| Crystal | Space group | Case | Functional | Remark | Result |
|---|---|---|---|---|---|
| ordered Ga0.8Al0.2Bi | #44 | - | PET-OMat-S (machine-learned potential) | - | isotropic shear modulus μ (Hill approximation) 19.39 GPa; isotropic Young's modulus in the Voigt–Reuss–Hill (VRH) scheme 49.28 GPa |
| In6Al2N7As | Cm | Pb substituting for In (site 5 of 6), 1 in 12 | PET-OMat-S (machine-learned potential) | - | energy of substitution 1.89 eV |
| SnZn2GeN4 | #7 | - | PBE+D3(BJ) | - | average volume per atom 12.6 Å^3/atom |
| BaTiO3 | Pmm2 | neutral Ti vacancy, under +1.5% of biaxial strain in the (100) plane, 30-atom cell, from the pure elements | DFT-PBEsol | - | defect formation energy 14.57 eV |
| ordered Cs0.5Li0.5Br | #129 | - | DFT-PBE | - | isotropic shear modulus μ (Hill approximation) 5.17 GPa; isotropic Young's modulus in the Voigt–Reuss–Hill (VRH) scheme 13.80 GPa; elastic modulus C11 21.99 GPa; elastic modulus C12 20.36 GPa; elastic modulus C13 4.39 GPa; elastic modulus C33 25.43 GPa |
| SnGe2 | #12 | - | DFT-PBEsol | - | average volume per atom 26.5 Å^3/atom |
| AsP3 | #166 | - | PBE+D3(BJ) | doubtful: differences from other cells or methods may come from unequal k-meshes, smearings or other settings | bulk modulus B 61 GPa |
| NbSSe | - | sheet | DFT-PBEsol | - | work function Φ 5.82 eV |
| In4SbAs2P | P-42m | - | PET-OMat-S+D3(BJ) (machine-learned potential) | - | longitudinal acoustic velocity (polycrystalline average) 3.962 km s⁻¹; polycrystalline shear wave velocity 2.138 km s⁻¹; Debye temperature (elastic) 230.2 K |
| Si | Ia-3 | (001) surface, 10.0 Å film, hydrogen-capped | rev-vdW-DF2 | doubtful: it includes the strain energy of another functional's geometry | γ (relative to bulk and molecular H2) 0.218 J/m2 |
| NiPtGe2 | #31 | (100) face, 5.4 Å film | DFT-PBEsol | - | electronic DOS in a window of about ±0.4 eV centered on the Fermi energy 0.533 states/eV per atom |
| ordered In0.25Al0.75N | #156 | (11-20) face, 8.0 Å film | DFT-PBEsol | - | ionization energy 5.39 eV |
| ordered Hg0.5Zn0.5S | #160 | (11-20) face, 8.1 Å film | DFT-PBE | - | specific surface energy 0.21 J/m2 |
| Pt3Ni4 | C2/m | (100) surface, 5.3 Å film | DFT-PBE | - | magnetic moment per atom 0.60 μB per atom |
| MoSnS4 | #187 | under +2.4% of biaxial strain in the (0001) plane | rev-vdW-DF2 | - | lattice parameter along the a axis 3.467 angstrom; unit-cell parameter c 11.95 angstrom |
| Ag | Fm-3m | - | rSCAN | doubtful | electronic DOS in a window of about ±0.4 eV centered on the Fermi energy 0.255 states/eV per atom |
| NbW3S8 | Pmm2 | neutral W vacancy (site 2 of 3), 24-atom cell, from the pure elements | r2SCAN+D3(BJ) | - | defect formation energy 6.59 eV |
| ordered RuGe0.25Si0.75 | #146 | neutral Ge-on-Si antisite (Ge_Si), 32-atom cell | PBE0@PBE | - | calculated largest spacing between adjacent energy levels near the Fermi level 1.247 eV; calculated energy of the lowest unoccupied state relative to the highest occupied state 1.247 eV |
| Ba3SnS5 | I4/mcm | neutral Ba vacancy (8-fold site), 36-atom cell | DFT-PBEsol | doubtful: the moment doesn't fit the electron count, so bands are partly filled on this k-mesh | total spin magnetic moment of the cell 1.749 Bohr magnetons; maximum local spin moment 0.228 Bohr magnetons |
| ordered Hf0.75Zr0.25O2 | #121 | - | HSE06@PBE | - | calculated largest spacing between adjacent energy levels near the Fermi level 6.449 eV; calculated energy of the lowest unoccupied state relative to the highest occupied state 6.449 eV |
| Cd2ZnSe2Te | #156 | neutral Zn-on-Te antisite (Zn_Te), 24-atom cell, from the pure elements | DFT-r2SCAN | doubtful | defect formation energy 3.68 eV |
| InGa3N3As | Cm | - | PET-OMAD-S (machine-learned potential) | - | bulk modulus B 88 GPa |
| GaIn2P3 | #44 | (100) face, 6.1 Å film | HSE06@PBE | - | calculated band gap 1.18 eV |
| ordered Ga0.5Al0.5P | #115 | (100) face, 9.7 Å film | HSE06@PBE | - | ionization energy 5.99 eV |
| Zn3HgS2Se2 | #25 | - | DFT-r2SCAN | - | lattice parameter along the a axis 3.966 angstrom; b-axis lattice constant 3.991 angstrom; unit-cell parameter c 11.44 angstrom |
| Na4SeO5 | P-1 | - | DFT-PBE | - | E_f -1.32 eV atom⁻¹ |
| AlYO3 | #167 | - | DFT-HSE06 | - | calculated band gap 6.76 eV |
| monoclinic NaOH | - | F-on-O substitution (F_O), 1 in 8 | DFT-PBEsol | doubtful | total spin magnetic moment of the cell 0.125 Bohr magnetons; maximum local spin moment 0.009 Bohr magnetons |
| Ti3C2F | P-4m2 | P substituting for C, 1 in 8 | DFT-PBE | doubtful: it includes the strain energy of another functional's geometry | energy of substitution -0.39 eV |
| Al5NiPt2Ru2 | #99 | (110) face, 4.4 Å film | DFT-r2SCAN | - | electronic DOS in a window of about ±0.2 eV centered on the Fermi energy 0.651 states/eV per atom |
| Nb2TaC3 | #10 | neutral Nb vacancy (V_Nb) (site 3 of 3), 24-atom cell, from the pure elements | r2SCAN+SOC | doubtful: it includes the strain energy of another functional's geometry | defect formation energy 4.55 eV |
| AuO2 | - | (001) film, about 7 Å thick | DFT-PBEsol | - | work function Φ 6.47 eV |